Computed values

Formula, System, Functional, Remark, Result
clean (110) surface of tungsten, "reaction Ru(EtCp)2 → Ru(EtCp)* + EtCp* (Ru(EtCp)2 = bis(ethylcyclopentadienyl)ruthenium) at a full inhibitor layer of trimethoxy(propyl)silane (bound by Si(nPr)(OMe)3 → SiC5H13O2* + CH2O* + ½ H2; 2.0 per nm²), A = 1.48 nm² per cell", rev-vdW-DF2//r2SCAN+rVV10, "not checked against measurements; a structure isn't fully relaxed; from a constrained structure, not a true saddle; includes a rearrangement of the surface; the inhibitors move aside, over an unknown barrier", "transition-state energy (relative to the separated reactants) 3.50 eV; activation barrier (from the adsorbed state) 4.42 eV; shift of the transition-state energy by the inhibitor (inhibited less uninhibited surface, each at its best site) 6.38 eV"
amorphous SiO2 with 4.1 OH per nm², "reaction O-H* + HfCp(NMe2)3 → O-Hf(C5H5)(NMe2)2* + HNMe2 (HfCp(NMe2)3 = (cyclopentadienyl)tris(dimethylamido)hafnium) at a full inhibitor layer of methanesulfonic acid (bound by MeSO3H + OH* → CH3SO3* + H2O; 3.4 per nm²), 1.45 nm² cell", HSE06-D3(BJ)//r2SCAN+rVV10, "not checked against measurements; from a constrained structure, not a true saddle; one patch of a glass that a learned potential made; the slab has a lower form", "transition-state energy (relative to the separated reactants) 1.56 eV; activation barrier (from the adsorbed state) 2.41 eV; shift of the transition-state energy by the inhibitor (inhibited less uninhibited surface, each at its best site) 3.23 eV"
OH-terminated amorphous Al₂O₃ (7.2 OH nm⁻²), "reaction benzotriazole → C6H4N3* + H* (by N-H scission), A = 1.11 nm² per cell", HSE06-D3(BJ)//r2SCAN+rVV10, r2SCAN+rVV10 missed its lab check on barriers; a higher saddle may lie on the way; one patch of a glass that a learned potential made; other bonds change too; the slab has a lower form, transition-state energy (relative to the separated reactants) -1.02 eV
bare Ru(0001), "reaction [C4H9S]* + Hf(OtBu)4 → OtBu* + [C4H9S]Hf(OtBu)3 (Hf(OtBu)4 = tetrakis(tert-butoxo)hafnium) at a full inhibitor layer of butanethiol (bound by BuSH → C4H9S* + ½ H2; 5.7 per nm²), less one molecule per cell,, 1.57 nm² cell", optB88-vdW//r2SCAN+rVV10, "not checked against measurements; a surface atom is drawn up, over an unknown barrier; an inhibitor lifts off the surface, over an unknown barrier; from a constrained structure, not a true saddle", transition-state energy (relative to the separated reactants) 5.09 eV; activation barrier (from the adsorbed state) 6.23 eV
amorphous Si₃N₄ with surface densities of 4.3 NH₂ and 4.3 NH per nm², "reaction N-H* + BuCHCH2 → N-(BuCHCH2·H)* (BuCHCH2 = 1-hexene), A = 1.16 nm² per cell", ωB97M-V//r2SCAN+rVV10 with a CCSD(T) cluster correction, r2SCAN+rVV10 missed its lab check on barriers; its edge-sharing tetrahedra may be unusually reactive; one patch of a glass that a learned potential made; the slab has a lower form, transition-state energy (relative to the separated reactants) 1.73 eV
pristine TiN(100), "reaction RuO4 → RuO4* (between the inhibitors) at a full inhibitor layer of acetylacetone (enol) (bound by Hacac → C5H7O2* + ½ H2; 3.4 per nm²), A = 1.78 nm² per cell", rev-vdW-DF2//r2SCAN+rVV10, not checked against measurements; the top may be a constrained point on the way into the layer, transition-state energy (relative to the separated reactants) -0.27 eV
OH-terminated amorphous HfO₂ (6.7 OH nm⁻²), "reaction O-H* + HfCp2Me2 → O-Hf(C5H5)Me2* + CpH (HfCp2Me2 = bis(cyclopentadienyl)dimethylhafnium) at a full inhibitor layer of butanethiol (bound by BuSH + OH* → C4H9S* + H2O; 3.3 per nm²), A = 1.19 nm² per cell", r2SCAN+rVV10, "not checked against measurements; a surface atom is drawn up, over an unknown barrier; an unconfirmed saddle; one patch of a glass that a learned potential made", "transition-state energy (relative to the separated reactants) 2.14 eV; activation barrier (from the adsorbed state) 2.86 eV; shift of the transition-state energy by the inhibitor (inhibited less uninhibited surface, each at its best site) 2.17 eV"